## TiCrSbO6 in P42nm, No. 102
r²SCAN+U results
energy of formation: -2.43 eV per atom

## PtBaSi in P213, No. 198
r2SCAN results
energy of formation: -1.08 eV per atom

## low-temperature trivanadium pentoxide
r²SCAN+U results
energy of formation: -2.52 eV per atom
lab value: formation enthalpy -462 kcal/mol (298 K)

## Ni9Se2S6 in I4/mmm, No. 139
PBE results
energy of formation: -0.36 eV per atom

## Pt4Pd8Te5 in I4/m, No. 87
r2SCAN results
energy of formation: -0.16 eV per atom

## NbMo2Si6 in I4/mmm, no spin
r2SCAN results
energy of formation: -0.45 eV per atom

## Fe2O3 (iron(III) oxide) in Imma, No. 74
HSE06 results
energy of formation: -1.74 eV per atom
lab value: Fe2O3 (hematite, R-3c): formation enthalpy -196.5 kcal/mol (298 K)

## FeCs5O3I in Amm2, No. 38
PBE results
energy of formation: -1.25 eV per atom

## KTlSeO3 in P-3
r2SCAN results
energy of formation: -1.23 eV per atom

## In5RhLu in P4/mmm, No. 123
r2SCAN results
energy of formation: -0.47 eV per atom

## LuBaNaCl6 in P-31c, No. 163
PBE results
energy of formation: -2.30 eV per atom

## CrSO4F in C2/c, No. 15
r²SCAN+U results
energy of formation: -2.04 eV per atom

## Ba2SbCl in R-3m, No. 166
r²SCAN+rVV10 results
energy of formation: -1.93 eV per atom

## Pt5Li4O12 in P-1, No. 2
r2SCAN results
energy of formation: -1.13 eV per atom

## La2C3 in I-43d
r²SCAN+rVV10 results
energy of formation: -0.32 eV per atom

## W3Nb2Ta2 in I4/mmm, No. 139, ISPIN = 1
r2SCAN results
energy of formation: -0.07 eV per atom

## SrLaFeN2 in P4/nmm
r2SCAN results
energy of formation: -0.94 eV per atom

## Au2PbO4 in I41/a, No. 88
PBE results
energy of formation: -0.50 eV per atom

## antiperovskite InSc3B in Pm-3m, No. 221
r2SCAN results
energy of formation: -0.49 eV per atom

## PbPd2O6 in P-31m
r²SCAN+rVV10 results
energy of formation: -0.68 eV per atom

## SnScCsO4 in C2/m, No. 12
r2SCAN results
energy of formation: -2.51 eV per atom

## CuCsSe in Cmcm, No. 63
r2SCAN results
energy of formation: -0.79 eV per atom

## SnGaCuS4 in Imma, No. 74
r2SCAN results
energy of formation: -0.57 eV per atom

## D03 Fe3Co in Fm-3m
r2SCAN results
energy of formation: -0.11 eV per atom